## orthorhombic CdZnS₂ [Pmn2₁]
r²SCAN+rVV10, harmonic results
ω_min at cell-doubling q-points (r2SCAN, negative if imaginary): 32 cm⁻¹
ω_max(Γ) (r2SCAN, no LO-TO splitting): 327 cm⁻¹
r2SCAN frequency of the lowest optical mode at Γ (negative values denote imaginary frequencies): 46 cm⁻¹
⟨ωph⟩ (r2SCAN): 195 cm⁻¹
DFT-r2SCAN zero point energy: 36.2 meV/atom
upper-to-lower edge frequency ratio of the lowest phonon band gap (r2SCAN, 1 if no gap): 1.31

## monoclinic Bi₄Te₅S [Cm]
r²SCAN+rVV10 results
volume per atom: 33.6 Å3/atom